Crystal  Symmetry  Method  Remark  Site magnetic moment (max.) [μB]  Magnetization [T]  abs(P(EF)) [%]  Energy change from FM to the most stable non-FM ordering [meV per magnetic atom]
Rh5As2  P4/nmm, No. 129  r²SCAN+rVV10  the magnetic order is undecided  0.81  0.00  0.00  -1